Simulation summary

Q: What does PBE give for delta′-dititanium nitride (+1.5% biaxial strain in the (001) plane)?
A: The cell parameter a is 4.211 Å, the c-axis lattice parameter is 8.794 Å, the crystallographic density D$_x$ is 4.675 g/cm^3, the mean nearest-neighbour distance is 2.040 Å, the minimum distance from N to its nearest neighbors is 2.040 Å and the maximum first-shell bond length around nitrogen is 2.111 Å.
When unstrained Ti2N (P42/mnm) is measured, the density is 4.913 g/cm³ (X-ray density). When unstrained Ti2N (delta', ThSi2 type, I41/amd) is measured, a = 4.198, c = 8.591 Å (298 K, composition about 38 at.% N).

Q: What does PBEsol give for AuNiPdSn (P3m1) (+2.4% biaxial strain in the (11-20) plane)?
A: The cell parameter a is 4.020 Å, the c-axis lattice parameter is 5.256 Å, the crystallographic density D$_x$ is 11.25 g/cm^3, the mean nearest-neighbour distance is 2.520 Å, the minimum distance from Ni to its nearest neighbors is 2.492 Å and the maximum first-shell bond length around nickel is 2.670 Å.

Task: estimate the r2SCAN+D3(BJ) result for NbWS$_4$ (Cm).
Answer: cell parameter a 12.21 Å, b-axis length 3.254 Å, c-axis lattice parameter 5.654 Å, crystallographic density D$_x$ 6.060 g/cm^3, mean nearest-neighbour distance 2.416 Å and angle between the a and c axes of the conventional cell 99.00 degrees

Task: estimate the PBEsol result for MnCoNi6 (P4/mmm).
Answer: cell parameter a 3.486 Å, c-axis lattice parameter 7.003 Å, crystallographic density D$_x$ 9.095 g/cm^3, mean nearest-neighbour distance 2.448 Å, minimum distance from Co to its nearest neighbors 2.443 Å and maximum first-shell bond length around cobalt 2.465 Å

Q: What does LDA give for tetragonal dimolybdenum nitride (+2% uniaxial strain along [001])?
A: The cell parameter a is 4.168 Å, the c-axis lattice parameter is 8.067 Å, the crystallographic density D$_x$ is 9.759 g/cm^3, the mean nearest-neighbour distance is 2.082 Å, the minimum distance from N to its nearest neighbors is 2.082 Å and the maximum first-shell bond length around nitrogen is 2.085 Å.
In experiments on unstrained Mo2N (tetragonal, I41/amd), a = 4.2, c = 8.01 Å. In experiments on unstrained Mo2N (β, tetragonal, I41/amd), the density is 9.3 g/cm³.

Q: What does PBEsol give for ScAlO3 (R32) (+0.5% uniaxial strain along [0001])?
A: The cell parameter a is 5.058 Å, the c-axis lattice parameter is 13.64 Å, the crystallographic density D$_x$ is 3.956 g/cm^3, the mean nearest-neighbour distance is 1.957 Å, the minimum distance from Sc to its nearest neighbors is 2.010 Å and the maximum first-shell bond length around scandium is 2.195 Å.
Measurements on unstrained ScAlO3 (perovskite, Pnma) find a density of 4.28 g/cm³.

Q: What does PBEsol give for CoPt$_3$Cu$_2$ (P3m1)?
A: The cell parameter a is 2.681 Å, the c-axis lattice parameter is 12.84 Å, the crystallographic density D$_x$ is 16.02 g/cm^3, the mean nearest-neighbour distance is 2.576 Å, the minimum distance from Co to its nearest neighbors is 2.496 Å and the maximum first-shell bond length around cobalt is 2.681 Å.

Task: estimate the PBE result for Ta$_9$Co$_2$S$_6$ (P-62m).
Answer: cell parameter a 10.28 Å, c-axis lattice parameter 3.346 Å, crystallographic density D$_x$ 10.52 g/cm^3, mean nearest-neighbour distance 2.463 Å, minimum distance from Ta to its nearest neighbors 2.413 Å and maximum first-shell bond length around tantalum 2.552 Å